Compound	System	Method	Remark	Relaxation energy (charge 0, from the geometry of charge +1) [eV]
α-quartz silicon dioxide	bromine replacing oxygen (Br_O), net spin 0 μB at charge +1 and 1 μB at charge 0	DFT-HSE06	from an extrapolated curve; such values missed their lab check	4.07